Crystal; Symmetry; Case; Theory; RPBE Ead(CO) [eV]
chalcopyrite CuBS₂ (110) surface; -; -; RPBE; -0.45
Pt2Ga3; P-3m1; (0001) surface; RPBE; -0.46
Rh₃LaB₂ (101̄1) surface; P6/mmm; -; RPBE; -1.738
Cd₃Rh₂Ti₃ (001) surface; P4/mmm; -; RPBE; -0.08